| crystal | symmetry | theory | shear elastic modulus [GPa] | Young's modulus [GPa] | Poisson's ratio σ | mass density [g cm⁻³] | bulk modulus [GPa] | universal elastic anisotropy (AU) |
|---|---|---|---|---|---|---|---|---|
| Pt4PdRu | P4/mmm | r2SCAN | 93.6 | 251 | 0.34 | 18.4 | 265 | 0.16 |
| RuAs3 | P-1 | r2SCAN | 90.1 | 219 | 0.22 | 7.39 | 128 | 0.32 |
| SnCr4Se8 | F-43m | r2SCAN | 24.1 | 62.6 | 0.30 | 5.23 | 51.3 | 0.47 |
| In3Y9N2 | P-3m1 | r2SCAN | 43.8 | 109 | 0.25 | 5.71 | 71.5 | 0.19 |